Simulation summary

* chalcopyrite BeGeP2: strained cells' stresses (r2SCAN+rVV10) longitudinal elastic stiffness given to AMSET 188 GPa
* K2AuP [Cmcm]: strained cells' stresses (r2SCAN) longitudinal elastic stiffness given to AMSET 40 GPa
* BeAl2S4 [I-4], temperature: 600, bands: hse06, carriers: holes, doping: 19: strained cells' stresses (r2SCAN) longitudinal elastic stiffness given to AMSET 113 GPa
* Rb2MgSiTe4 [I-42m]: strained cells' stresses (r2SCAN) longitudinal elastic stiffness given to AMSET 32 GPa
* CuAlTeS [Cc]: strained cells' stresses (r2SCAN+rVV10) longitudinal elastic stiffness given to AMSET 115 GPa
* tetragonal CaWO4: strained cells' stresses (r2SCAN+U) longitudinal elastic stiffness given to AMSET 135 GPa
* Ga4Se3S [P21/m], temperature: 600, bands: hse06, carriers: holes, doping: 19: strained cells' stresses (r2SCAN+rVV10) longitudinal elastic stiffness given to AMSET 59 GPa
* Zn2TeSe [P-4m2]: strained cells' stresses (r2SCAN+rVV10) longitudinal elastic stiffness given to AMSET 95 GPa
* Zn2Sn2SbP3 [C2]: strained cells' stresses (r2SCAN+rVV10) longitudinal elastic stiffness given to AMSET 119 GPa
* epsilon-Ag2V4O11 [C2/m]: strained cells' stresses (r2SCAN) longitudinal elastic stiffness given to AMSET 136 GPa
* MgSnN2 [Pna21]: strained cells' stresses (r2SCAN) longitudinal elastic stiffness given to AMSET 221 GPa
* Zn4SeS3 [I-42m], temperature: 900, bands: hse06, carriers: electrons, doping: 19: strained cells' stresses (r2SCAN) longitudinal elastic stiffness given to AMSET 121 GPa
* Bi2OSe2 [P4/nmm], temperature: 900, bands: hse06, carriers: holes, doping: 19: strained cells' stresses (r2SCAN+rVV10) longitudinal elastic stiffness given to AMSET 98 GPa
* CdZn4Se5 [I-4], temperature: 900, bands: hse06, carriers: electrons, doping: 19: strained cells' stresses (r2SCAN+rVV10) longitudinal elastic stiffness given to AMSET 99 GPa
* CaCd2O3 [Cmcm]: strained cells' stresses (r2SCAN) longitudinal elastic stiffness given to AMSET 146 GPa
* Zn3TeSe2 [Cc]: strained cells' stresses (r2SCAN) longitudinal elastic stiffness given to AMSET 97 GPa
* RbAgO2 [Cmcm], temperature: 300, carriers: electrons, doping: 19: r2SCAN longitudinal elastic stiffness given to AMSET 49 GPa
* CdGaPS [R3m]: strained cells' stresses (r2SCAN+rVV10) longitudinal elastic stiffness given to AMSET 120 GPa
* CuGa5Te8 [P-42m], temperature: 600, bands: hse06, carriers: holes, doping: 19: strained cells' stresses (r2SCAN+rVV10) longitudinal elastic stiffness given to AMSET 70 GPa
* defect chalcopyrite CdGa2Se4: strained cells' stresses (r2SCAN+rVV10) longitudinal elastic stiffness given to AMSET 70 GPa
* PbBiVO5 [P-1]: strained cells' stresses (r2SCAN+rVV10) longitudinal elastic stiffness given to AMSET 77 GPa
* CsZn4P3 [P4/mmm]: strained cells' stresses (r2SCAN+rVV10) longitudinal elastic stiffness given to AMSET 88 GPa
* beta-GaO(OH): strained cells' stresses (r2SCAN+rVV10) longitudinal elastic stiffness given to AMSET 304 GPa
* In4Te3 [Pnnm]: strained cells' stresses (r2SCAN+rVV10) longitudinal elastic stiffness given to AMSET 54 GPa